{"compound": "alpha-aluminum oxide", "space_group": "R-3c", "system": "F–F complex (F_O–F_O), charge -1, spin 1/2, about C1 symmetry, nucleus: Al with 1 F at 1.89 Å and 2 O at 1.89 to 1.93 Å, with the most spin", "method": "DD-PBE0 on HSE06 geometries", "remark": "this charge is never the stable one; the isotropic part lacks core polarization", "a_iso(²⁷Al) [MHz]": 4.64, "axial part b of the aluminum-27 hyperfine interaction (A∥ = A_iso + 2b) [MHz]": 34.2}
{"compound": "wurtzite aluminum nitride", "space_group": "P63mc", "system": "B–Ga complex (B_Al–Ga_Al), charge +1, spin 1/2, about C1 symmetry, nucleus: Al with 4 N at 1.86 to 1.88 Å, 1.88 Å from the atom with the most spin, the lower in isotropic coupling's size of 2 such", "method": "DD-PBE0 on HSE06 geometries", "remark": "the isotropic part lacks core polarization", "a_iso(²⁷Al) [MHz]": -28.0, "axial part b of the aluminum-27 hyperfine interaction (A∥ = A_iso + 2b) [MHz]": 1.23}